{"compound": "cubic Co2NiAl", "space_group": "#225", "system": "at p = 6 GPa", "method": "vdW-DF-cx", "density of states N(E) averaged over approximately EF ± 0.2 eV [states/eV per atom]": 0.925, "mean magnitude of the group velocity on the Fermi surface [10⁵ m/s]": 2.027, "spin polarization near EF [%]": -56.77, "max. atomic spin moment ms [μ_B]": 0.892}
{"compound": "PdCo2Ni", "space_group": "Pmm2", "method": "vdW-DF-C09", "density of states N(E) averaged over approximately EF ± 0.2 eV [states/eV per atom]": 1.005, "mean magnitude of the group velocity on the Fermi surface [10⁵ m/s]": 2.795, "spin polarization near EF [%]": -71.77, "max. atomic spin moment ms [μ_B]": 1.765}